Simulation summary

r²SCAN+rVV10 predicts that the reaction O(surface) + 2 HCl(g) → 2 Cl(surface) + H2O(g) on initially bare NiO(100) after substitution of 5.8 O per nm², each by 2 Cl (1.38 nm² cell) (remark: not checked against measurements; a rebuilt layer, which a real surface needn't reach) has a mean energy change of the reaction on going from zero to this coverage of -1.51 eV and a ΔE_r averaged over the coverage interval starting at 2.9 nm⁻² and ending at this coverage of -1.51 eV.
ωB97M-V//r²SCAN+rVV10 gives the reaction O-Hf(NEtMe)3* + AcOH → O-Hf(NEtMe)2(OAc)* + HNEtMe (co-reactant's ligand exchange; following O-H* + Hf(NEtMe)4 → O-Hf(NEtMe)3* + HNEtMe; the grafted Hf is bonded to one O and one OH of the surface) on hydroxylated α-cristobalite SiO₂(101) with 4.9 single silanols per nm² (1.63 nm² cell) (remark: r2SCAN+rVV10 missed its lab check on barriers; a higher saddle may lie on the way; the saddle may be that of another motion) a ΔE‡ (from the adsorbed state) of 0.65 eV and a ΔE_TS with reactants at infinite separation as reference of -0.20 eV.
LAK on r²SCAN geometries predicts that GaAs (F-43m) with Si on 3.7% of the Ga sites (8.1×10²⁰ cm⁻³) (periodic array of neutral dopants, at the undoped r2SCAN lattice, no spin-orbit coupling) (remark: not checked against measurements; the sampled k-points may miss some valleys) has a Fermi level position with respect to the conduction band edge (E_F − E_c) of 0.648 eV.
PBE0-D3(BJ) on r²SCAN+rVV10 geometries predicts that the reaction Si-N + H2S → Si-SH + H-N of one molecule with one Si-N bond in hydrogenated silicon nitride glass (SiN:H, H atomic fraction 20%) represented by Si₄₄N₆₂H₂₆ (at the bond with the lowest transition state found) (remark: barely checked against measurements; the glass is a bond-switching model; probably about 0.2 eV too low, to judge by coupled cluster on molecules) has an E_TS − E(lowest state of the molecule beside the bond) of 0.22 eV.
PBEsol on HSE06 geometries predicts that a vacancy of Hf in HfZrO4 (space group Pc) (polar orthorhombic phase, Hf and Zr in alternate (001) planes, charge -1, spin 1/2, about C1 symmetry, nucleus: Zr with 7 O at 1.98 to 2.29 Å, 4.63 Å from the atom with the most spin) (remark: the state is in doubt; the isotropic part lacks core polarization) has a ⁹¹Zr dipolar hyperfine term T (A∥ = a_iso + 2T) of -1.27 MHz.
ωB97X-D3(BJ) gives gaseous WCl5(OMe2)⁺ (singlet, cation of: pentachloro(dimethyl ether)tungsten) a Hirshfeld charge of the tungsten atom of 0.63 e, a minimum Hirshfeld atomic charge q(Cl) of -0.01 e, a highest Hirshfeld charge on any Cl atom of 0.09 e and a Hirshfeld charge on the dimethyl ether ligand of 0.32 e.
r²SCAN+rVV10 predicts that a substrate-free cubic CeO₂ film (Fm-3m fluorite phase, (110) orientation, 8 cation layers) (with 2 HF taken up on each face per 42 Å² cell) (remark: the same calculation in HSE06 missed its lab check; sensitive to the arrangement of H; the k-mesh can miss a band edge) has an IP (bulk VBM, higher-vacuum-level side) of 8.69 eV and an ionisation potential from the bulk valence band maximum at the lower-vacuum-level face of 6.80 eV.
rev-vdW-DF2 predicts that the reaction Rh(acac)3* → Rh(CH3C(O)CHC(CH2)O)(acac)2* + H* on Rh(111) precovered with 23.5 B per nm² (1.57 nm² cell, acac: acetylacetonate) (remark: this method missed its lab check on clean surfaces' barriers; the surface itself rearranges; the layer rearranges into a higher form than its reference, and a lower one may exist; the layer has a lower arrangement that the search missed; the search may have missed a lower arrangement of the layer) has a reverse reaction barrier with respect to separately adsorbed products of 3.95 eV.